First-principles data

Crystal	System	Method	Remark	Relative energy (bulk R-3c corundum plus free H2O at 0 K taken as zero) [meV per cation]
free-standing α-Al2O3 in the corundum structure (R-3c, (01-12) slab, thickness = 8 cation layers)	indices for (a, b, c) = (4.8, 4.8, 13.0) Å, 1 H2O(ads) per 24 Å² on each side	one-shot HSE06 on r²SCAN+rVV10 orbitals and geometries	not checked against measurements	158.4